{"compound": "γ-BeCu", "method": "r²SCAN", "remark": "not checked against measurements", "electron-phonon coupling constant λ": 0.326, "transport electron-phonon coupling constant λ_tr": 0.366, "ω_log [meV]": 29.2}
{"compound": "monoclinic (P21/c) HfO2 with La on 6.25% of the cation sites, Al on 6.25% of the cation sites and compensating vacancies on 3.12% of the O sites", "system": "stress-free, one quasi-random Hf28La2Al2O62 cell", "method": "r2SCAN+rVV10", "density [g/cm³]": 9.527, "effective IR-active phonon frequency [cm⁻¹]": 298}
{"compound": "wurtzite GaN with Sc on 45.8% of the cation sites", "system": "stress-free, one quasi-random Ga26Sc22N48 cell, single domain", "method": "HSE06", "remark": "not checked against measurements", "C11 [GPa]": 276, "C12 [GPa]": 141, "C13 [GPa]": 127, "C33 [GPa]": 190, "C44 [GPa]": 81}
{"compound": "surface dissociation step Ti(NH)Br3* + * → TiNBr3* + H* on N/Ti-terminated TiN(100)", "method": "harmonic transition-state theory on rev-vdW-DF2", "remark": "this method missed its lab check on barriers", "log10 k_f(200 °C) in s⁻¹": -2.7, "log10 k_f(300 °C) in s⁻¹": 0.0, "log10 k_f(400 °C) in s⁻¹": 1.8, "log10 of the reverse rate constant in s⁻¹ at 300 °C, per site at unit coverages": 8.1}
{"compound": "CF4 adsorbed on Ru(0001)", "method": "optB88-vdW//rev-vdW-DF2", "remark": "the same calculation in rev-vdW-DF2 missed its lab check", "ΔE_ads (negative for stable adsorption) [eV]": -0.21, "formation energy relative to HF(g), CH4(g) and H2(g) [eV]": 2.25}
{"compound": "dimer-reconstructed Si(100)-(2×1) surface with each dimer atom capped by one H", "system": "etch step Br2(g) → Br (on its neighbour Si) + Br (on the site's own Si), with the surface's Si-Si parted (the first reaction of Br2 near the Si-Si back bond of (*Si)2(*SiH)SiH), 1.18 nm² supercell", "method": "transition-state theory on ωB97M-V//r2SCAN+rVV10", "remark": "r2SCAN+rVV10 missed its lab check on barriers; another bond may react more easily", "common logarithm of the reaction frequency per free site in s⁻¹ at 25 °C, gas supplied at 1 Torr": -8.2, "common logarithm of the reaction frequency per free site in s⁻¹ at 250 °C, gas supplied at 1 Torr": -3.7, "common logarithm of the reaction frequency per free site in s⁻¹ at 600 °C, gas supplied at 1 Torr": -1.1, "log10(k/s⁻¹) from the adsorbed state at 25 °C": -1.0, "log10(k/s⁻¹) from the adsorbed state at 250 °C": 4.8}
{"compound": "orthorhombic nickel monosilicide", "space_group": "Pnma", "system": "oxygen displaced off-center from the nickel lattice site", "method": "RPBE", "remark": "not checked against measurements", "relative formation energy of O (most stable site = 0) under extreme Ni-rich conditions, at which a native defect forms at no energy cost [eV]": 0.33, "relative formation energy of O (most stable site = 0) under extreme Si-rich conditions, at which a native defect forms at no energy cost [eV]": 0.00, "E_f − E_f,min for O sites at mid-range chemical potentials [eV]": 0.00}
{"compound": "electron-induced ion-pair dissociation of gaseous TiCl3(OSiH3) into the TiCl3⁻ anion and a rearranged SiH3O⁺ cation", "method": "B2GP-PLYP-D3(BJ)//ωB97X-D3(BJ)", "remark": "not checked against measurements", "thermochemical reaction threshold ΔE(0 K) [eV]": 9.09}